amorphous SiO2 with 4.1 × 10¹⁴ F atoms/cm², etch step (*O)2SiF2 + HF(g) + NH3(g) → (*O)SiF3 + *OH + NH3(g) (HF breaking the Si-O back bond, with NH3 as the proton's relay; once the site has reacted with 1 HF), at the Si that starts bonded to F at 1.56, F at 1.57, O at 1.60 and O at 1.60 Å, whose 1.60 Å bond breaks, 1.45 nm² cell by r2SCAN+rVV10 (remark: one edge is a state of the slab's back; one patch of a glass that a learned potential made; one site of one small amorphous model; the surface is metastable, as it has a lower form) -> E_HOMO (slab, before reaction, vs. vacuum) -8.84 eV, energy of the lowest unoccupied state of the initial slab, referenced to vacuum -2.33 eV, highest occupied energy level of the slab relative to vacuum after the reaction step and removal of any gaseous product -8.70 eV, vacuum-aligned lowest unoccupied level of the product slab, free of gaseous products -2.14 eV
Ge(111), with one H on each top Ge atom, after replacing 2.4 H per nm² by Cl, 1.25 nm² cell by r2SCAN+rVV10 (remark: from a provisional projection) -> pre-modification mean ICOHP of the Ge-Ge back bonds that survive, at surface Ge that becomes bonded to 1 added Cl -5.29 eV, ⟨ICOHP⟩ of intact Ge–Ge backbonds, after modification, surface Ge with 1 added Cl -5.28 eV